DFT results

crystal	symmetry	theory	remark	result	measured
monoclinic Ge3 Hf1 O8	P2/m	DFT (PBEsol)	-	shear modulus (Hill average) 123.9 GPa; Young's modulus (Hill average) 315.2 GPa; Poisson's ratio (Hill average) 0.272; longitudinal speed of sound in a polycrystal 7.440 km/s; transverse speed of sound in a polycrystal 4.164 km/s	-
tetragonal C4 Mo1 Nb1 Ti2	P4mm	PET-MAD-S 1.6 (machine-learned potential)	-	shear modulus (Hill average) 158.2 GPa; Young's modulus (Hill average) 394.3 GPa; elastic constant C11 458.5 GPa; elastic constant C12 219.9 GPa; elastic constant C13 99.58 GPa; elastic constant C33 572.3 GPa	-
YScIn2N4	Pmm2	PET-OMat-S+D3(BJ) (machine-learned potential)	-	shear modulus (Hill average) 96.78 GPa; Young's modulus (Hill average) 244.0 GPa; Poisson's ratio (Hill average) 0.261; longitudinal speed of sound in a polycrystal 6.621 km/s; transverse speed of sound in a polycrystal 3.767 km/s; elastic Debye temperature 533.4 K	-
rhombohedral C1 Ge8 Pb1	R3m	PET-OMAD-S (machine-learned potential)	-	shear modulus (Hill average) 17.24 GPa; Young's modulus (Hill average) 47.39 GPa; elastic constant C11 86.63 GPa; elastic constant C12 39.31 GPa; elastic constant C13 58.50 GPa; elastic constant C33 85.17 GPa	-
orthorhombic Ba2 F5	Ibam	PET-MAD-S 1.6 (machine-learned potential)	-	shear modulus (Hill average) 21.04 GPa; Young's modulus (Hill average) 56.10 GPa; Poisson's ratio (Hill average) 0.333; longitudinal speed of sound in a polycrystal 4.027 km/s; transverse speed of sound in a polycrystal 2.015 km/s; elastic Debye temperature 262.1 K	-
orthorhombic Au1 La1 S2	Pmma	DFT (PBEsol)	-	shear modulus (Hill average) 24.39 GPa; Young's modulus (Hill average) 63.53 GPa; Poisson's ratio (Hill average) 0.302; longitudinal speed of sound in a polycrystal 3.546 km/s; transverse speed of sound in a polycrystal 1.888 km/s; elastic Debye temperature 216.9 K	-
monoclinic As1 Ru1 Se1	P21/c	DFT (PBEsol)	-	shear modulus (Hill average) 99.05 GPa; Young's modulus (Hill average) 245.4 GPa; Poisson's ratio (Hill average) 0.239; longitudinal speed of sound in a polycrystal 5.952 km/s; transverse speed of sound in a polycrystal 3.486 km/s	-
monoclinic Hg4 Se3 Te1	Pm	rVV10	-	shear modulus (Hill average) 7.38 GPa; Young's modulus (Hill average) 20.07 GPa; highest zone-centre vibration of the computed cell 171.1 cm⁻¹; energy of mixing from HgSe and HgTe in the Pnma structure 5.393 meV/atom; Poisson's ratio (Hill average) 0.359	-
TaTi2Mo3	P4/mmm	PET-MAD-S 1.6 (machine-learned potential)	-	shear modulus (Hill average) 37.27 GPa; Young's modulus (Hill average) 103.9 GPa; elastic constant C11 232.3 GPa; elastic constant C12 130.4 GPa; elastic constant C13 131.6 GPa; elastic constant C33 222.3 GPa	-
rhombohedral La1 O9 Sr3 Y3	R3	MACE-MPA-0+D3(BJ) (machine-learned potential)	-	shear modulus (Hill average) 36.49 GPa; Young's modulus (Hill average) 98.35 GPa; elastic constant C11 175.4 GPa; elastic constant C12 90.43 GPa; elastic constant C13 58.63 GPa; elastic constant C33 201.2 GPa	-
YGaSe3	R3m	MACE-MPA-0+D3(BJ) (machine-learned potential)	-	shear modulus (Hill average) 21.04 GPa; Young's modulus (Hill average) 52.43 GPa; elastic constant C11 70.99 GPa; elastic constant C12 21.73 GPa; elastic constant C13 15.91 GPa; elastic constant C33 62.05 GPa	-
orthorhombic Mo1 Nb1 Ta1 W1	Cmm2	PET-OMat-S (machine-learned potential)	-	shear modulus (Hill average) 62.71 GPa; Young's modulus (Hill average) 172.1 GPa; Poisson's ratio (Hill average) 0.372; longitudinal speed of sound in a polycrystal 4.773 km/s; transverse speed of sound in a polycrystal 2.153 km/s; elastic Debye temperature 281.2 K	Mo1 Nb1 Ta1 W1 (Im-3m): Young's modulus 220 GPa
trigonal Al2 Ca1 Ge1 O8 Si1	P3	SevenNet-l3i5 (machine-learned potential)	-	shear modulus (Hill average) 40.05 GPa; Young's modulus (Hill average) 104.4 GPa; highest zone-centre vibration of the computed cell 1098 cm⁻¹; energy of mixing from CaAl2Si2O8 and CaAl2Ge2O8 in the P-3 structure 4.719 meV/atom; Poisson's ratio (Hill average) 0.303; longitudinal speed of sound in a polycrystal 6.862 km/s	-
tetragonal Ga5 La1 Pd1	P4/mmm	DFT (PBEsol)	-	shear modulus (Hill average) 46.31 GPa; Young's modulus (Hill average) 117.0 GPa; elastic constant C11 161.2 GPa; elastic constant C12 31.32 GPa; elastic constant C13 50.96 GPa; elastic constant C33 153.4 GPa	-
tetragonal Ga1 Mg4 Zn1	P4/mmm	SevenNet-0 (machine-learned potential)	-	shear modulus (Hill average) 8.25 GPa; Young's modulus (Hill average) 23.24 GPa; elastic constant C11 51.18 GPa; elastic constant C12 39.03 GPa; elastic constant C13 40.32 GPa; elastic constant C33 42.67 GPa	-
orthorhombic As1 Be4 Na4 P3	Imm2	PET-MAD-S 1.6+D3(BJ) (machine-learned potential)	-	shear modulus (Hill average) 52.42 GPa; Young's modulus (Hill average) 119.9 GPa; highest zone-centre vibration of the computed cell 675.6 cm⁻¹; energy of mixing from NaBeP and NaBeAs in the P63/mmc structure 3.486 meV/atom; Poisson's ratio (Hill average) 0.143; longitudinal speed of sound in a polycrystal 7.197 km/s	-
monoclinic Al1 Br1 Hg1 Se1	Cm	MACE-MPA-0 (machine-learned potential)	doubtful	shear modulus (Hill average) 6.50 GPa; Young's modulus (Hill average) 17.28 GPa; Poisson's ratio (Hill average) 0.330; longitudinal speed of sound in a polycrystal 2.357 km/s; transverse speed of sound in a polycrystal 1.187 km/s; elastic Debye temperature 121.4 K	-
trigonal As5 Ga4 In2 Sb1	P3m1	DFT (PBEsol)	-	shear modulus (Hill average) 29.38 GPa; Young's modulus (Hill average) 75.50 GPa; elastic constant C11 97.60 GPa; elastic constant C12 40.91 GPa; elastic constant C13 30.52 GPa; elastic constant C33 129.1 GPa	-
rhombohedral La1 Pt1 Zn2	R3m	MACE-MPA-0 (machine-learned potential)	-	shear modulus (Hill average) 22.24 GPa; Young's modulus (Hill average) 60.12 GPa; elastic constant C11 109.0 GPa; elastic constant C12 64.28 GPa; elastic constant C13 48.80 GPa; elastic constant C33 79.60 GPa	-
tetragonal Al4 Ni5 Si1	P4/mmm	SevenNet-0 (machine-learned potential)	-	shear modulus (Hill average) 33.00 GPa; Young's modulus (Hill average) 93.35 GPa; elastic constant C11 201.1 GPa; elastic constant C12 182.2 GPa; elastic constant C13 172.5 GPa; elastic constant C33 185.8 GPa	-
ScGa4N5	I-4m2	MACE-MPA-0 (machine-learned potential)	-	shear modulus (Hill average) 72.62 GPa; Young's modulus (Hill average) 187.2 GPa; elastic constant C11 304.2 GPa; elastic constant C12 40.83 GPa; elastic constant C13 114.4 GPa; elastic constant C33 188.0 GPa	-
cubic Au4 Cs3 Rb1	Pm-3m	PET-MAD-S 1.6 (machine-learned potential)	-	shear modulus (Hill average) 6.34 GPa; Young's modulus (Hill average) 15.84 GPa; elastic constant C11 27.75 GPa; elastic constant C12 1.90 GPa; elastic constant C44 3.76 GPa; Poisson's ratio (Hill average) 0.249	-
trigonal La1 Li1 Te2	P-3m1	PET-OMat-S (machine-learned potential)	-	shear modulus (Hill average) 16.09 GPa; Young's modulus (Hill average) 40.40 GPa; elastic constant C11 58.22 GPa; elastic constant C12 19.09 GPa; elastic constant C13 10.29 GPa; elastic constant C33 53.56 GPa	-
InAlPAs	Pmm2	r2SCAN meta-GGA	-	shear modulus (Hill average) 38.93 GPa; Young's modulus (Hill average) 99.14 GPa; Poisson's ratio (Hill average) 0.273; Vickers hardness (empirical estimate) 5.879 GPa; longitudinal speed of sound in a polycrystal 5.413 km/s	-